Compound	Symmetry	Case	Functional	Remark	Result	measured
tetragonal As₃Be₄Rb	P4/mmm	-	r²SCAN	-	E_form -0.4 eV atom⁻¹	-
MnCo3Al2	P4/mmm	-	DFT-LDA	-	net magnetic moment μ 0.7 μB per atom	-
Cs3TaSe3Te	Cmc21	-	DFT-LDA	doubtful: it includes the strain energy of another functional's geometry	E_form -1.1 eV atom⁻¹	-
rhombohedral Cl₆FeTl	R-3	moments aligned in the same direction	HSE	-	largest atomic spin magnetic moment 4.073 μB	-
orthorhombic SSe₂Te₃Zn₆	Pmm2	-	DFT-LDA	-	volume per atom 24 A^3/atom	-
tetragonal Ge₂NiRuSm	I-4m2	under 1.5 GPa	HSE	-	net magnetic moment μ 1.2 μB per atom	-
L12 FePt₃	Pm-3m	under 7.5 GPa	GGA-PBEsol	not the ground state	net magnetic moment μ 1.1 μB per atom	FePt3 (disordered fcc, Fm-3m) at ambient pressure: saturation moment per atom 1 μB (disordered by cold working, low temperature)
beta-NaFeO2-type zinc germanium dinitride	-	under uniaxial strain of +0.75% in the [100] direction	GGA-PBEsol	-	effective mass of electrons 0.18 m_e	-